Calculated properties

| formula | case | functional | remark | ⁷¹Ga C_Q [MHz] |
|---|---|---|---|---|
| amorphous InGaZnO4 generated with a cooling rate of 3 K/ps | Ga atom (bonded to 5 O at 1.86 to 2.07 Å), pristine, quenched model 4 | r²SCAN with semicore states | such values missed their lab check; a learned potential made the glass | -20.5 |